Calculated properties

| Formula | System | Method | Remark | Energy of the equally strained parent crystal relative to the unstrained bulk monoclinic (P21/c) phase [meV per cation] |
|---|---|---|---|---|
| a free-standing (001) film of 6 cation layers cut from polar orthorhombic (Pca21) Hf0.5Zr0.5O2 | polar axis c, Hf and Zr in alternate planes, at -3% biaxial strain, bare, faces named by its polarization as cut | HSE06 on r²SCAN+rVV10 geometries | not checked against measurements | 161.2 |